Calculated properties

Crystal & Symmetry & System & Method & a-axis lattice constant [Å] & Lattice parameter c [Å] & Volumetric mass density [g/cm³] & Average nearest-neighbor distance ⟨d_NN⟩ [Å] & Shortest Ga–neighbor distance in the first coordination shell [Å] & Largest Ga–ligand distance in the first coordination shell [Å] \\
\hline
AlGaSb2 & P-4m2 & -1.2% equibiaxial strain in (001) & r2SCAN meta-GGA & 4.308 & 6.215 & 4.899 & 2.653 & 2.651 & 2.651 \\